{"formula": "LiCo₃N", "sg": "#221", "xc": "DFT (r2SCAN)", "formation energy [eV/atom]": -0.03}
{"formula": "BiCd₂I₇", "sg": "#5", "xc": "hybrid DFT (HSE06)", "calculated least direct gap [eV]": 3.63}
{"formula": "α-palladium chloride", "sg": "#58", "xc": "hybrid DFT (HSE06)", "calculated band gap [eV]": 2.33}
{"formula": "ordered Zr₀.₅Ti₀.₅Zn", "sg": "#225", "xc": "DFT (r2SCAN)", "formation energy [eV/atom]": -0.26}